Computed values

We ran HISS on missing O atom near the interface of a SiO2 film on Si(111) (0.6 Å into the amorphous SiO2 from interface 1, at a site bonded to 2 Si) (remark: one site in one model; one charge is only metastable; the same calculation in HSE06 missed its lab check) and found that its (+2/+1) charge transition level above the Si VBM is -0.19 eV, its (+2/0) charge transition level above the Si VBM is -0.40 eV and its (+1/0) charge transition level above the Si VBM is -0.60 eV.